Calculated properties

crystal & space group & method & result \\
\hline
YHSe2 & P21/m & HSE06+D3 & nearest-neighbor distance averaged over Se atoms 2.143 angstrom \\
CaC2N2SeS & P-1 & HSE06 hybrid DFT & nearest-neighbor distance averaged over Se atoms 1.775 angstrom \\
SbSe2 & C2/m & r2SCAN+D3(BJ) & nearest-neighbor distance averaged over Se atoms 2.478 angstrom \\
Ca2C4N4Se3S & P1 & HSE06 hybrid DFT & nearest-neighbor distance averaged over Se atoms 1.776 angstrom \\
AgHg2BSe3S & Pmn21 & HSE06 hybrid DFT & nearest-neighbor distance averaged over Se atoms 2.079 angstrom \\
NiC2N2Se2 & C2/m & r2SCAN+rVV10 & nearest-neighbor distance averaged over Se atoms 1.797 angstrom \\
Ba3SrHf2Se4S4 & P1 & r2SCAN meta-GGA & nearest-neighbor distance averaged over Se atoms 2.524 angstrom \\
Y2H2TeSe3 & Pm & HSE06+D3 & nearest-neighbor distance averaged over Se atoms 1.948 angstrom; nearest-neighbor distance averaged over Te atoms 2.935 angstrom \\
Ba2Mg2SeS3 & Pmm2 & HSE06 hybrid DFT & nearest-neighbor distance averaged over Se atoms 2.595 angstrom \\
NaAuBaSe2 & P2/c & r2SCAN meta-GGA & nearest-neighbor distance averaged over Se atoms 2.428 angstrom \\
Li2AcBSe2S2 & Fmm2 & r2SCAN meta-GGA & nearest-neighbor distance averaged over Se atoms 2.101 angstrom \\